Computed values

| formula | space group | case | functional | remark | result |
|---|---|---|---|---|---|
| Ta2C | P-3m1 | Na migration by the vacancy mechanism, on Ta's site, paired with a vacancy of Ta | RPBE on r²SCAN geometries | not checked against measurements; activation energies built on it missed their lab check | activation energy for migration within the (001) plane 3.99 eV; upper-bound activation energy for migration in three dimensions 6.55 eV; energy of the highest solute–vacancy exchange transition state above the lowest-energy solute–vacancy pair 2.50 eV |
| ZrN | Fm-3m | Ir diffusion via vacancies, occupying the Zr lattice site, associated with a missing Zr atom | PBEsol on r²SCAN geometries | not checked against measurements; activation energies built on it missed their lab check | migration energy for three-dimensional diffusion 2.64 eV; energy of the highest solute–vacancy exchange transition state above the lowest-energy solute–vacancy pair 2.64 eV |